DFT results

1. rock-salt NaBr (Fm-3m): DFT (LDA) harmonic average of the effective mass of holes over crystal directions 0.926 m_e
2. Sc3InAlN5 (I4mm): DFT-PBEsol (remark: doubtful: the gap is so narrow that the bands may be inverted) harmonic average of the effective mass of holes over crystal directions 0.333 m_e
3. Pb7S4Se3 (R3m): DFT-PBE (remark: doubtful) harmonic average of the effective mass of holes over crystal directions 0.154 m_e
4. In3GaS4, 2D form, +0.5% biaxial strain in its plane: DFT-PBEsol (remark: doubtful) harmonic average of the effective mass of holes over crystal directions 5.715 m_e
5. K2AgFeF6 (Fm-3m), +2% uniaxial strain along [111]: LDA+U (remark: not the ground state; doubtful) harmonic average of the effective mass of holes over crystal directions 1.422 m_e
6. Mg2ZnO3 (P-6m2), +0.5% biaxial strain in the (0001) plane: DFT (LDA) harmonic average of the effective mass of holes over crystal directions 1.642 m_e
7. Ga3AlN4 (Pm), +2.4% uniaxial strain along [010]: vdW-DF-C09 harmonic average of the effective mass of holes over crystal directions 0.575 m_e
8. ZrSe2, 2D form: PW91 harmonic average of the effective mass of holes over crystal directions 0.178 m_e